formula, space group, system, functional, result
Mg2SO, "P4/mmm, #123", biaxially strained by -1% in the (001) plane, GGA-PBE, "strain energy 1.929 meV/atom; average in-plane normal stress (+ tensile, − compressive) -2.147 GPa"
Y2ScInN4, R3m, -3% biaxial strain in the (0001) plane, GGA-PBEsol, εzz (z normal to the (0001) plane) 1.700 %